DFT results

1. Ag (space group Fm-3m), +3.6% uniaxial strain along [110], other dimensions held: DFT (PBE) (remark: doubtful: the differences between the cells may be largely numerical noise or rounding) D(E) averaged from about 0.2 eV below to about 0.2 eV above E_F 0.284 states/eV per atom, average electron speed at the Fermi level 13.78 10⁵ m/s
2. La2Y2Lu2O9 (space group P3m1, no. 156), -2.4% uniaxial strain along [0001]: r2SCAN meta-GGA (remark: doubtful) harmonic mean of the directional hole effective masses 4.750 mₑ
3. CsSnClI2 (space group Pmmm, no. 47): PET-OMAD-S (machine-learned potential) frequency of the lowest Γ-point optical mode (negative values denote imaginary frequencies) -44.04 cm⁻¹
4. GeSiO4 (space group I41md, no. 109), +0.75% uniaxial strain along [001]: DFT (PBEsol) harmonic mean of the directional hole effective masses 1.238 mₑ, E(ε) − E(0) 0.697 meV per atom, uniaxial tensile stress (negative in compression) 3.715 GPa